First-principles data

r2SCAN run on fluorite-type platinum dialuminide [Fm-3m], under 4.5 GPa (remark: without LO-TO splitting) finished: highest-frequency Γ mode without LO–TO splitting = 314 cm⁻¹
PET-OMat-S (machine-learned potential) run on Zn2AuGe [F-43m] (remark: without LO-TO splitting) finished: highest-frequency Γ mode without LO–TO splitting = 108 cm⁻¹